Simulation summary

| Crystal | Symmetry | Functional | Average volume per atom [Å³ per atom] |
|---|---|---|---|
| PtTiZr | P4/nmm | HSE | 17.9 |